Formula; Case; Theory; Remark; C_Q (e²qQ/h) of ¹⁷O [MHz]
non-crystalline InGaZnO4 formed by cooling at 3 kelvin per picosecond; "O atom (bonded to 1 Ga and 3 Zn; 3.76 Å from the defect) at an O vacancy (charge +2; the missing O was bonded to 1 In, 1 Ga and 1 Zn; nearest metals Ga at 2.2 Å, In at 2.3 Å, Zn at 2.3 Å, Zn at 2.7 Å and Zn at 3.2 Å)"; HSE06 on r²SCAN geometries; "such values missed their lab check; a learned potential made the glass"; -3.48